Simulation summary

tetragonal Al₃Ru₂ in I4/mmm, #139, Ru vacancy defect
functional: r2SCAN
remark: this method missed its lab check on diffusion in compounds; uses lower magnetic states in which it wasn't relaxed
effective formation energy (stoichiometric crystal at 300 °C): 2.09 eV

amorphous In-Ga-Zn oxide (In:Ga:Zn = 5:1:3), O atom (bonded to 3 In and 1 Zn; 2.80 Å from the defect) at an O vacancy holding one H (charge +1; as H on metal; the missing O was bonded to 3 In and 1 Zn; nearest metals In at 2.0 Å, In at 2.2 Å, Zn at 2.2 Å, In at 2.7 Å and In at 3.5 Å)
functional: LAK on r2SCAN geometries
remark: such values missed their lab check; a learned potential made the glass; the sign means little, as η is near 1
quadrupole coupling C_Q of ¹⁷O: 1.20 MHz

cubic Al (aluminum) in Fm3̄m, #225, interstitial H paired with Si substituting for Al, 2.25 Å pair in a 108-site cell, 4 host atoms common to both first shells, H–Al coordination number 5
functional: r2SCAN
shortest H-Al distance: 1.90 Å

H-covered Rh(111) at a coverage of 4.0 H atoms/nm², starting from the clean surface, surface unit cell of 0.75 nm²
functional: rev-vdW-DF2//r2SCAN+rVV10
remark: r2SCAN+rVV10 missed its lab check on level shifts; r2SCAN+rVV10's magnetism here may be an artefact
work function: 5.48 eV
change in work function from the unmodified surface: 0.03 eV

α-cristobalite SiO₂ cut along the (101) plane and hydroxylated to 4.9 Q³ Si–OH groups per nm², etch step (*CH2)SiF2(CH3) + H2O(g) → *CH3 + SiF2(CH3)(OH)(g) (H2O breaking the last Si-C back bond), 1.63 nm² supercell
functional: r2SCAN+rVV10
highest occupied level of the slab (before the step, relative to vacuum): -8.06 eV
lowest unoccupied level of the slab (before the step, relative to vacuum): -1.51 eV
change in the cell's outward dipole (at the transition state, from the surface before the step): -0.35 e Å

m-hafnia, Sc dopant on a Hf site, most stable configuration of each charge state
functional: DD-r2SCAN
remark: not checked against measurements
relaxation volume (charge -1, Fermi level at the valence band top): 1.4 Å³
relaxation volume (charge -1, Fermi level at the conduction band bottom): 0.2 Å³
slope of the formation energy with tensile biaxial strain in the (001) plane (charge -1, Fermi level at the valence band top): -31 meV/%
slope of the formation energy with tensile strain under uniaxial stress along [100] (charge -1, Fermi level at the valence band top): -48 meV/%

orthorhombic (Pca2_1) HfO₂(001) ferroelectric capacitor with V(110) electrodes at zero bias, film thickness 8 cation planes, BCC V electrodes strained to the film, sharp interfaces, single domain, cubic fluorite reference for P
functional: RPBE on r2SCAN+rVV10 geometries
remark: the same calculation in r2SCAN+rVV10 missed its lab check; includes any change in the interface's bonding
change in the electron barrier on polarization switching (pointing away from the electrode minus toward it): 0.31 eV

a bilayer of α-In2Se3 (fourfold side up) on α-In2Se3 (fourfold side down) sliding from AbBcA BaCcB to AbBcA CbAaC stacking, under a vertical pressure of 0.5 GPa, sites lettered from the bottom, anions in capitals
functional: LDA
remark: the same calculation in r2SCAN+rVV10 missed its lab check; a layer's own planes slip at some shifts, so it may keep its form only by symmetry
width of a shear domain wall (Frenkel-Kontorova model): 2.74 nm

AlI₄_ads → AlI₃_ads + I_ads on aluminum-terminated theta-phase CuAl₂(001)
functional: rev-vdW-DF2
Al-I distance in the transition state (breaking bond): 4.06 Å
magnitude of the transition state's imaginary frequency (rigid slab): 11 cm-1
net Bader charge on the adsorbate in the transition state: -1.84 e
zero-point correction to the forward barrier: 0.01 eV

halite-structured GaN with a cation-site Mg occupancy of 2.08% and an anion-site O occupancy of 2.08%, fully relaxed Ga₄₇MgN₄₇O supercell, one special quasi-random structure
functional: r2SCAN
remark: not checked against measurements
lattice constant a: 4.220 Å

COH adsorbate on the Si termination of hexagonal MoSi₂(101̄1)
functional: rev-vdW-DF2
net Bader charge on the adsorbate: -0.82 e
work function change on adsorption (one adsorbate per 1.07 nm²): -0.26 eV
highest harmonic wavenumber of the adsorbate: 3457 cm-1

intermediate in the aqueous oxidation of the Si-Si bond of SiF-Si under the dimer of a nine-atom cage cut from Si(100) and capped with H (a cluster model of silicon) by H2O2, 3 further explicit waters, etchant at 1 mol/L, multistep oxidation; at this point: adduct
functional: ωB97M-V/SMD//B3LYP-D4
Si-Si Wiberg bond order (bond to the leaving group): 0.80
intrinsic atomic orbital charge on the central Si: 0.71 e
intrinsic atomic orbital charge on the leaving Si: 0.12 e
Si-O Wiberg bond order (new bond): 0.60